DFT results

optB88-vdW gives In2SeS in R3m (on the lattice of Y2SeS) a computed Eg of 0.0 eV.